regular Si atom (as a self-trapping site) near the interface of amorphous HfO2 on amorphous SiO2, 2.9 Å into the amorphous SiO2 from interface 1, at a site bonded to 4 O by HISS (remark: one site in one model; one charge is only metastable; a nearby site is lower; not converged with the cell's size; the same calculation in HSE06 missed its lab check) -> E_t − E_v (0/-2), a-HfO2 6.78 eV, E_t − E_v (-1/-2), a-HfO2 6.53 eV
V_O with 2 added H near the a-HfO2/a-Al2O3 interface, 0.1 Å into the amorphous Al2O3 from interface 1 by HISS (remark: one site in one model; a metastable level in HSE06; the passivant doesn't stay bonded at the defect; a nearby site is lower; a lower state of another sort isn't counted; the same calculation in HSE06 missed its lab check) -> E_t − E_v (+3/+2), a-HfO2 1.16 eV